crystal & space group & theory & result \\
\hline
TcI3Br & P21/m & r²SCAN+rVV10 & shortest Tc–Br distance 2.48 Å; shortest Tc–I distance 2.67 Å \\
Sc6Ni2Pd & Immm & r2SCAN & Ni–Ni nearest-neighbor distance 2.22 Å; shortest Sc–Ni distance 2.53 Å; shortest Sc–Pd distance 2.79 Å \\
C9H17B10NO & P-1 & r²SCAN+rVV10 & shortest H–N distance 1.01 Å; shortest C–H distance 1.08 Å; shortest H–B distance 1.18 Å; shortest C–O distance 1.22 Å; C–C nearest-neighbor distance 1.39 Å \\
Ta5Si3N & P63/mcm & r2SCAN & shortest Ta–N distance 2.21 Å; shortest Ta–Si distance 2.62 Å \\
RbCaCrCl6 & P-31c & r²SCAN+U+rVV10 & shortest Cr–Cl distance 2.37 Å; shortest Ca–Cl distance 2.72 Å; shortest Rb–Cl distance 3.23 Å \\
Pt3Se4 & Fd-3m & r2SCAN & shortest Pt–Se distance 2.46 Å \\
RbAg2CuSe2 & Pnnm & r²SCAN+rVV10 & shortest Cu–Se distance 2.27 Å; shortest Ag–Se distance 2.64 Å; shortest Rb–Se distance 3.39 Å \\
LiTl2GeCl5 & Cmc21 & r²SCAN+rVV10 & shortest Li–Cl distance 2.32 Å; shortest Ge–Cl distance 2.39 Å; shortest Tl–Cl distance 3.06 Å \\
CaIn5S8 & F-43m & r²SCAN+rVV10 & shortest In–S distance 2.58 Å; shortest Ca–S distance 2.64 Å \\
Ag3Zn4In & Pmma & r2SCAN & Zn–Zn nearest-neighbor distance 2.72 Å; shortest Ag–Zn distance 2.77 Å; shortest Zn–In distance 2.88 Å \\
K2Tl3OsO6 & C2/m & r2SCAN & shortest Os–O distance 1.88 Å; shortest Tl–O distance 2.48 Å; shortest K–O distance 2.64 Å \\
CaAg2HgCl6 & R3 & r²SCAN+rVV10 & shortest Hg–Cl distance 2.62 Å; shortest Ag–Cl distance 2.63 Å; shortest Ca–Cl distance 2.70 Å \\
Zr4IrBi2 & I4/mcm & r2SCAN & Ir–Ir nearest-neighbor distance 2.68 Å; shortest Zr–Ir distance 2.80 Å; shortest Zr–Bi distance 3.08 Å \\
CoPd3Al6 & P3m1 & r2SCAN & shortest Co–Al distance 2.39 Å; shortest Pd–Al distance 2.50 Å \\
Ba3YTe4 & P2/c & r²SCAN+rVV10 & shortest Y–Te distance 3.18 Å; shortest Ba–Te distance 3.38 Å \\
La4Ni2In5 & P2/m & r2SCAN & Ni–Ni nearest-neighbor distance 2.70 Å; shortest La–Ni distance 2.93 Å; In–In nearest-neighbor distance 2.99 Å; shortest Ni–In distance 2.99 Å \\
Ba2Ag4GeBi3 & P-4m2 & r²SCAN+rVV10 & shortest Ag–Bi distance 2.81 Å; shortest Ag–Ge distance 2.81 Å; shortest Ba–Bi distance 3.67 Å \\
C7H8N2O & C2/c & r²SCAN+rVV10 & shortest H–N distance 1.04 Å; shortest C–H distance 1.08 Å; shortest C–O distance 1.23 Å; shortest C–N distance 1.33 Å \\
Ba2PdSi & R3m & r²SCAN+rVV10 & shortest Pd–Si distance 2.54 Å; shortest Ba–Pd distance 3.31 Å; shortest Ba–Si distance 3.31 Å \\
V4WCr5 & P4/mmm & r2SCAN & shortest V–Cr distance 2.54 Å; shortest W–Cr distance 2.59 Å \\
Gd2PdPt3Sn2 & P3m1 & r2SCAN & shortest Pt–Sn distance 2.73 Å; shortest Pd–Sn distance 2.75 Å; shortest Gd–Pt distance 3.00 Å \\
Sr3Au2Sb2 & C2/m & r²SCAN+rVV10 & Au–Au nearest-neighbor distance 2.78 Å; shortest Au–Sb distance 2.85 Å; shortest Sr–Au distance 3.18 Å \\
RbLiHgTe2 & I-4m2 & r²SCAN+rVV10 & shortest Hg–Te distance 2.86 Å; shortest Li–Te distance 2.86 Å; shortest Rb–Te distance 3.83 Å \\
TiPdZn & P-3m1 & r2SCAN & shortest Ti–Pd distance 2.57 Å; Zn–Zn nearest-neighbor distance 2.68 Å \\
Y4AlSe3 & Cmmm & r²SCAN+rVV10 & shortest Y–Al distance 2.87 Å; shortest Y–Se distance 2.91 Å \\
Cs3Pb2Cl4F3 & Imm2 & r²SCAN+rVV10 & shortest Pb–F distance 2.39 Å; shortest Pb–Cl distance 2.84 Å; shortest Cs–F distance 3.03 Å; shortest Cs–Cl distance 3.41 Å \\
Hf4AuSiC2 & P-6m2 & r2SCAN & shortest Hf–C distance 2.28 Å; shortest Hf–Si distance 2.80 Å; shortest Hf–Au distance 2.93 Å \\
BaY3F11 & Pmma & r2SCAN & shortest Y–F distance 2.17 Å; shortest Ba–F distance 2.41 Å \\
Tl2HfI2Br4 & C2/m & r²SCAN+rVV10 & shortest Hf–Br distance 2.60 Å; shortest Hf–I distance 2.86 Å; shortest Tl–Br distance 3.43 Å \\
YbPtAl & Pnma & r2SCAN & shortest Pt–Al distance 2.57 Å; shortest Yb–Pt distance 2.91 Å \\
CaAg2BiSb & P4/nmm & r²SCAN+rVV10 & shortest Ag–Sb distance 2.63 Å; shortest Ag–Bi distance 2.95 Å; shortest Ca–Sb distance 3.40 Å \\
AgGa3 & Pmm2 & r2SCAN & Ga–Ga nearest-neighbor distance 2.68 Å; shortest Ag–Ga distance 2.70 Å \\